Calculated properties

With r²SCAN molecular dynamics, we obtain for one impact of a neutral 15 eV Ar atom on F-terminated Si(100)-(2×1) (one F per dimer atom) (incident along the normal, on a line that passes 1.31 Å from Si 2.5 Å below the top and 0.63 Å from Si 3.9 Å below the top, slab at 0 K, depths below the host's highest atom, negative above it) (remark: one trajectory, not a mean) a kinetic energy of the projectile (at 265.6 fs) of 3.10 eV.
With r²SCAN molecular dynamics, we obtain for one impact of a neutral 5 eV H atom on uncovered W(110) substrate (incident along the normal, aimed at a point 0.1 Å from the highest W atom, on a line that passes 0.10 Å from W at the top and 1.48 Å from W 2.1 Å below the top, slab at 0 K, depths below the host's highest atom, negative above it) (remark: one trajectory, not a mean; leaves out the loss to the electrons, which may be larger) a kinetic energy of the projectile (at 10.5 fs) of 5.96 eV.
Calculations on one impact of a neutral 5 eV Cl atom on bare (-111)-oriented monoclinic HfO2 surface (incident along the normal, aimed at a point 0.1 Å from the highest Hf atom, on a line that passes 1.69 Å from O at the top and 0.10 Å from Hf 0.9 Å below the top, slab at 0 K, depths below the host's highest atom, negative above it) with r²SCAN molecular dynamics (remark: one trajectory, not a mean) yield a kinetic energy of the projectile (at 72.9 fs) of 2.72 eV, a kinetic energy of the projectile (at 90.2 fs) of 2.10 eV and a kinetic energy of the projectile (at 109.6 fs) of 1.76 eV.
With r²SCAN molecular dynamics, we obtain for one impact of a neutral 14.3 eV Xe atom on uncovered Pt(111) substrate (incident at 45° from the normal, on a line that passes 1.61 Å from Pt at the top and 0.84 Å from Pt at the top, slab at 0 K, depths below the host's highest atom, negative above it) (remark: one trajectory, not a mean) a kinetic energy of the projectile (at 1.3 fs) of 14.36 eV, a kinetic energy of the projectile (at 16.5 fs) of 14.39 eV, a kinetic energy of the projectile (at 30.6 fs) of 14.41 eV, a kinetic energy of the projectile (at 44.8 fs) of 14.34 eV, a kinetic energy of the projectile (at 59 fs) of 13.81 eV and a kinetic energy of the projectile (at 74 fs) of 10.61 eV.
Calculations on one impact of a neutral 48 eV Ar atom on graphite (0001) substrate (incident along the normal, on a line that passes 0.08 Å from C at the top and 1.36 Å from C at the top, slab at 0 K, depths below the host's highest atom, negative above it) with r²SCAN molecular dynamics (remark: one trajectory, not a mean) yield a kinetic energy of the projectile (at 38.5 fs) of 1.03 eV, a kinetic energy of the projectile (at 80.7 fs) of 2.07 eV, a kinetic energy of the projectile (at 93.7 fs) of 6.36 eV, a kinetic energy of the projectile (at 105.2 fs) of 8.25 eV, a kinetic energy of the projectile (at 125.3 fs) of 8.78 eV and a kinetic energy of the projectile (at 135.3 fs) of 8.78 eV.